At the GGA-PBEsol level, CNTa2W2 (P2/m) (uniaxial strain ∥ [100]: +1.5%, transverse dimensions constant) shows an average DOS within approximately ±0.2 eV of the Fermi level of 0.453 states/eV per atom, an energy difference ΔE with respect to the unstrained lattice of 4.118 meV/atom and a uniaxial stress (+ tensile, − compressive) of 6.924 GPa. According to MS2, InN (P-6m2) has an average DOS within approximately ±0.2 eV of the Fermi level of 0.114 states/eV per atom. According to BLYP, Nb2CN (R-3m) has an average DOS within approximately ±0.2 eV of the Fermi level of 0.315 states/eV per atom and an average Fermi velocity of 7.070 10⁵ m/s. At the GGA-PBE level, FeCo2Ni (Cmmm) shows an average DOS within approximately ±0.2 eV of the Fermi level of 0.947 states/eV per atom, an average Fermi velocity of 2.863 10⁵ m/s, a near-E_F spin polarization of -68.11 % and a highest spin moment of any atom of 2.561 μ_B. According to GGA-PBE, hcp Tc (P6_3/mmc) has an average DOS within approximately ±0.2 eV of the Fermi level of 0.970 states/eV per atom and an average Fermi velocity of 5.178 10⁵ m/s. At the r²SCAN level, NaSnP (P4/nmm) shows an average DOS within approximately ±0.2 eV of the Fermi level of 0.463 states/eV per atom. At the r²SCAN level, WTiSi2 (Pmm2) (+2% biaxial strain in the (001) plane, other dimensions held) shows an average DOS within approximately ±0.2 eV of the Fermi level of 0.372 states/eV per atom, an average Fermi velocity of 6.484 10⁵ m/s, an energy difference ΔE with respect to the unstrained lattice of 15.26 meV/atom and an average of the two in-plane principal stresses (tension taken as positive) of 8.199 GPa. According to vdW-DF-C09, RuCoNi (C2/m) (+3% uniaxial strain along [010]) has an average DOS within approximately ±0.2 eV of the Fermi level of 1.517 states/eV per atom, a near-E_F spin polarization of -18.90 % and a highest spin moment of any atom of 1.433 μ_B.